Simulation summary

formula; space group; theory; bulk modulus [GPa]
orthorhombic La-Zr compound LaZr3; Cmmm; GGA-PBEsol; 73